Computed values

Co3CrO4(OH)4 in P2_12_12_1
functional: r²SCAN+rVV10
maximum magnetic moment on an individual atom: 2.34 μ_B
magnetization: 0.00 T
E(lowest non-FM order) − E(FM): -5 meV per magnetic atom

CaIn2AsP in P-3m1
functional: GGA-PBE
formation energy per atom: -0.60 eV/atom

Zr3PdPt2Sn3 in Imm2
functional: GGA-PBE
volume: 21.9 Å³/atom

ZnMnO2 in I-42d
functional: DFT-LDA
D_calc: 5.50 g/cc
density of states at the Fermi energy: 0.05 per eV per atom

LiBO2 in P21/c
functional: r2SCAN meta-GGA
bulk modulus B: 62 GPa

NaCu6Sn2 in P4/mmm
functional: r2SCAN meta-GGA
magnetic moment: 0.00 Bohr magnetons per atom

TiVAl6 in P4/mmm
functional: GGA-PBE
volume: 15.3 Å³/atom

Cs2Cu4ClF11 in P2_1
functional: a study of an altermagnet's splitting in HSE06 (with r²SCAN's k-mesh correction)
remark: from a coarse k-mesh
HSE06-calculated average altermagnetic (AM) splitting of opposite-spin bands: 0.011 eV